- amorphous HfO2 (6.7 F nm⁻²), reaction Hf(HCOO)4* → Hf vacancy + Hf(HCOO)4(g) at a top Hf atom (originally bonded to 5 F and 1 O), lateral cell area of 1.19 nm²: rev-vdW-DF2//r²SCAN+rVV10 (remark: not checked against measurements; a state may be metastable; one patch of a glass that a learned potential made; the surface is metastable, as it has a lower form) desorption energy of the etch product 4.49 eV
- interstitial O in amorphous InGaZnO4 (cooling rate of 270 × 10¹² K/s), at a site where it rests at charge 0 as a peroxide ion, with O bonded to Ga at 2.10 Å, In at 2.19 Å, Ga at 2.28 Å, and O bonded to In at 2.22 Å, In at 2.24 Å: r²SCAN (remark: a learned potential made the glass; not checked against measurements, and a related check on crystals missed; the RPA puts such levels lower in energy; one site in one model; includes a lasting rearrangement of the glass) transition level below conduction band (0/-2) 1.04 eV
- reaction Rh(EtCp)* + H* → Rh* + EtCpH* on Rh(111), EtCpH: 1-ethylcyclopentadiene: rev-vdW-DF2 (remark: this method puts whole depositions too far uphill) reaction energy (each species adsorbed separately) 0.78 eV
- the gas-phase dissociative electron attachment e⁻ + BH(PH3) → B(PH3)⁻ + H: PBE0-D3(BJ)//ωB97X-D3(BJ) (remark: not checked against measurements) thermochemical threshold energy at 0 K 3.16 eV